{"formula": "chromium vanadate (CrVO4)", "sg": "Pmn2_1", "xc": "r²SCAN+U", "density [g/cm³]": 4.65, "energy above competing phases [meV/atom]": 44}
{"formula": "Al3O3(PO4)", "sg": "R3m", "xc": "DFT (r2SCAN)", "density [g/cm³]": 3.34, "energy above competing phases [meV/atom]": 18, "cohesive energy [eV/atom]": 6.14}
{"formula": "Mg2Cu3Zn", "sg": "R-3m", "xc": "DFT (r2SCAN)", "density [g/cm³]": 5.86, "energy above competing phases [meV/atom]": -6, "cohesive energy [eV/atom]": 2.94, "states at Fermi level [per eV per atom]": 0.36}
{"formula": "LiLaMg2", "sg": "P4_2/mmc", "xc": "DFT (r2SCAN)", "density [g/cm³]": 3.12, "energy above competing phases [meV/atom]": 28, "cohesive energy [eV/atom]": 2.32, "states at Fermi level [per eV per atom]": 0.46}